{"formula": "methylated amorphous SiO2 as a model for SiOCH, with 2.8 Si–CH3 nm⁻² and 1.4 OH nm⁻²", "case": "MoCl5 adsorbed on a full inhibitor layer of bis(dimethylamino)dimethylsilane (bound by SiMe2(NMe2)2 + H* → SiC4H12N* + C2H7N; 0.7 per nm²), 1.45 nm² supercell", "xc": "r²SCAN+rVV10", "remark": "not checked against measurements; one patch of a glass that a learned potential made; the adsorbed precursor is ionized, so this holds only at about one per cell; the slab may have a lower form", "energy of molecular adsorption, with negative values meaning bound [eV]": -0.87}